Calculated properties

* CSi (F-43m, cubic), 1/2[1-10](111) slip, slip between the widely spaced atomic planes (shuffle): r²SCAN Burgers vector magnitude of the slip 3.080 Å
* hydrogen-passivated (2×1) reconstruction of the silicon (001) surface, outside the reaction site, reaction SiH2Cl2(g) → SiHCl2* + H* (dissociative adsorption) at the two atoms of one dimer (bare Ge and bare Ge), A = 2.36 nm² per surface cell: ωB97M-V//r2SCAN+rVV10 (remark: not checked against measurements) adsorption energy prior to reaction, negative for binding -0.55 eV, E(product) − E(separated reactants) -2.05 eV
* [Al(N(CH3)2)3Cl] adsorbed on the IrAl(110) slab with both Al and Ir in its terminating layer: optB88-vdW//rev-vdW-DF2 (remark: the same calculation in rev-vdW-DF2 missed its lab check) formation energy with Al(s), CH4(g), NH3(g), HCl(g) and H2(g) as reference species 0.54 eV
* isolated neutral He–I diatomic system, pair energy minus the sum of the isolated-atom energies, lowest state found: scalar-relativistic r2SCAN (remark: not checked against measurements) V(r = 2.4 Å) 0.241 eV, V(r = 2.6 Å) 0.119 eV, V(r = 2.8 Å) 0.057 eV, V(r = 3 Å) 0.026 eV
* Si vacancy near the SiO2/Si(001) interface (model 3), 4.8 Å into Si from interface 2, 4-fold Si-coordinated site: HSE06 (remark: one site in one model; a nearby site is lower; a lower state of another sort isn't counted; not converged with the cell's size; this method missed its lab check) U_eff = E(q+1) + E(q−1) − 2E(q) at q = +1 0.22 eV
* β-Si3N4(0001) with NH2 and NH coverages of 6.0 and 6.0 nm⁻², band of the wag of NH2 bonded to two Si (mixed with the twist of NH2 bonded to two Si; one mode per cell) at the reacting site after the step N-H* + MoCl5 → N-MoCl4* + HCl, in-plane cell area of 1.5 nm²: r2SCAN+rVV10 (remark: such values missed their lab check in r2SCAN+rVV10; the product may have lower forms) harm. freq. 1251 cm-1, ω_harm (D in place of H) 959 cm-1
* low-density amorphous structure of InGaZnO4 at 4.75 grams per cubic centimetre, O atom (neighbours Zn at 1.95 Å (which has 4 O), Zn at 2.00 Å (4 O), Zn at 2.05 Å (4 O), In at 2.06 Å (6 O)), melt-quench model no. 3, without defects, 1 eV smearing, energy calibration from the experimental ZnO peak position: r2SCAN with a full core hole (remark: not checked against measurements; a learned potential made the glass) oxygen K-edge photoabsorption cross section at peak 1 of 5 0.92 Mb, maximum cross-section σ_max of O K-edge absorption peak 2 of 5 0.93 Mb, O K-edge absorption cross section at the 3rd of 5 peaks 0.69 Mb, absolute height of the 4th of 5 oxygen K-edge XAS peaks 0.48 Mb, absolute height of the 5th of 5 oxygen K-edge XAS peaks 0.39 Mb
* the gas-phase dissociative ionization e⁻ + Al(SH)3 → Al(SH)2⁺ + SH + 2 e⁻: r2SCAN-D4//ωB97X-D3(BJ) (remark: not checked against measurements) 0 K thermochemical limit for the reaction 11.10 eV
* 3-hexyne adsorbed on amorphous SiO2 with 2.1 OSiMe3 and 2.1 OH per nm², adsorbed without dissociation, 0.69/nm²: RPBE-D3//r2SCAN+rVV10 (remark: not checked against measurements; distant slab atoms move, so it may depend on the cell's size; one small patch, and a learned potential made the glass; the surface is metastable, as it has a lower form; at best metastable, as a reacted form is lower in r2SCAN+rVV10) electronic adsorption energy ΔE_ads, exothermic negative -0.58 eV
* the gas-phase reaction B(nBu)Cl2 → BHCl2 + C4H8, C4H8: 1-butene: transition-state theory on PBE0-D3(BJ) (remark: not checked against measurements) log10 k∞ (s⁻¹) at 200 °C -4.0, log10 k∞ (s⁻¹) at 300 °C -1.0, log10 k∞ (s⁻¹) at 400 °C 1.1
* amorphous Si36O75H6 cell representing SiO2 with one OH per six silicon atoms, reaction Si-OH + HCl → Si-Cl + H2O of one molecule with one Si-OH bond, scission of one typical 1.62 Å bond, first shell of attacked Si: 4 O, of departing O: 1 H + 1 Si, O-centered angle involving this bond 115°: transition-state theory on r2SCAN+rVV10 (remark: not checked against measurements; the glass is a bond-switching model; rough, as the saddle's unstable mode wasn't resolved; leaves out any barrier to the bond's final parting; no tunnelling or back reaction) log10(A/s⁻¹) at 25 °C (ZPE term included in A) 11.1, log10 rate coefficient (s⁻¹, molecule already at the bond, 400 °C) 3.1, reaction rate per bond at 400 °C in equilibrium with a gas reservoir at 1 bar (log10 of the value in s⁻¹) -3.5, log10(A/s⁻¹) at 400 °C (ZPE term included in A) 11.5, log10 rate coefficient (s⁻¹, molecule already at the bond, 900 °C) 6.7, reaction rate per bond at 900 °C in equilibrium with a gas reservoir at 1 bar (log10 of the value in s⁻¹) 0.1
* e + SiCl2(C2H4) → C2H4 + SiCl2+ + 2e (dissociative ionization, gas phase): r2SCAN-D4//ωB97X-D3(BJ) (remark: not checked against measurements) 0 K thermochemical limit for the reaction 10.50 eV
* 5-layer stack of WS2 in AbA CaC AbA BcB CbC stacking, stacking listed bottom to top, anions in uppercase: HSE06 on r2SCAN+rVV10 geometries (remark: not checked against measurements) E_VBM(Γ) − E_vac (top side) -5.564 eV, VBM weight on layer 1 from the bottom 3 %, VBM weight on layer 2 from the bottom 16 %, VBM weight on layer 3 from the bottom 36 %, VBM weight on layer 4 from the bottom 36 %, VBM weight on layer 5 from the bottom 10 %
* TiO2 (rutile), (101) film at -0.5% biaxial strain, space group P21/c, the ideal rutile cell's axes: PBEsol on r2SCAN+rVV10 geometries (remark: this method missed its lab check) ε∞,aa 7.44, ε∞ (E ∥ b) 7.43, ε∞ along c 8.82
* the reaction SiI3N(C(CH3)(NCH3))(CH3)* → SiI2N(C(CH3)(NCH3))(CH3)* + I* on Ru/Si-terminated CsCl-type RuSi(110): rev-vdW-DF2 transition-state Si–I bond length for the bond being broken 2.73 Å, abs(ν_imag) at the TS, rigid slab 26 cm-1, net Bader charge of the adsorbate at the transition state -0.14 e, ZPE correction to the forward barrier -0.03 eV
* the gas-phase dissociation SnH3(tBu) → SnH2(tBu) + H: CCSD(T)//ωB97X-D3(BJ) (remark: not checked against measurements) dissociation energy at 0 K 3.21 eV
* wurtzite GaN with Gd on 33.3% of the cation sites, (0001) film at -3% biaxial strain, one quasi-random Ga32Gd16N48 cell: PBEsol (remark: the same calculation in r2SCAN+rVV10 missed its lab check) optical dielectric constant normal to the c-axis 6.82, ε∞,∥ 6.92
* zinc-blende SiC (3C, F-43m) containing 7.6×10²⁰ In atoms/cm³ in place of 1.56% of the Si atoms, without spin-orbit coupling, periodic arrangement of neutral dopant atoms, undoped bulk r2SCAN cell dimensions: r²SCAN (remark: not checked against measurements; its carriers are neither clearly free nor bound; the valence band edge is ill-defined) computed mean height above the valence band edge of the minority-spin impurity band in the forbidden gap 0.15 eV, computed lower edge of the spin-down (minority) in-gap impurity band relative to EV 0.03 eV, computed minority-spin in-gap impurity band maximum above the valence band edge 0.25 eV, occupied fraction of the minority-spin impurity band in the gap 54 %, degree of localisation on In of the minority-spin impurity band in the gap 12 %, total projected weight on In's neighbors of the in-gap impurity states in the minority spin channel 28 %
* Mg/Hf co-doped rocksalt GaN with 12.5% Mg and 12.5% Hf on the cation sites, no applied stress, one SQS realization with cell contents Ga36Mg6Hf6N48: r2SCAN+rVV10 (remark: not checked against measurements) unit-cell parameter a 4.280 Å
* transition state for gas-phase ligand exchange between SiH(CH3)3 and AlH3 to give SiH2(CH3)2 and AlH2(CH3), along the singlet reaction coordinate: ωB97X-D3(BJ) interatomic distance R(Al-C) of the incipient bond 2.05 Å, Mayer bond order of the forming Al-C bond 0.69
* an isolated pair of neutral W and Pt atoms, lowest electronic state found, classical scattering by the repulsive part of the potential, by centre-of-mass energy: scalar-relativistic r2SCAN (remark: not checked against measurements) momentum-transport cross section for collisions at 100 eV 5.25 Å², momentum-transport cross section for collisions at 300 eV 3.60 Å², momentum-transport cross section for collisions at 1000 eV 2.19 Å², momentum-transport cross section for collisions at 3000 eV 1.30 Å²
* B4V3 (Immm, orthorhombic), r²SCAN geometry, a < b < c setting: LAK + Boltzmann transport with a constant mean free path (remark: not checked against measurements) relative resistivity change in a transverse magnetic field (orbital effect, averaged over three axes, B times mean free path of 100 T nm) 1.3 %, relative resistivity change in a transverse magnetic field (orbital effect, averaged over three axes, B times mean free path of 1000 T nm) 35 %, orbital LMR at B × MFP = 100 T nm (mean of three axes) 0.76 %, orbital LMR at B × MFP = 1000 T nm (mean of three axes) 17 %
* gas-phase dissociation MoCl3(OMe)⁺ → MoCl2(OMe) + Cl⁺: ωB97M-V//ωB97X-D3(BJ) (remark: not checked against measurements) ΔE_diss(0 K) 8.10 eV
* polar o-HfO2 with 6.25% of the cations replaced by La and 1.56% of the O sites left vacant as compensation, ε_biax = -1%, (001) film, one Hf30La2O63 SQS, monodomain, axes: 1 long, 3 along P (P = 0 in fluorite): PBEsol (remark: not checked against measurements) C44 87 GPa, C55 85 GPa, C66 121 GPa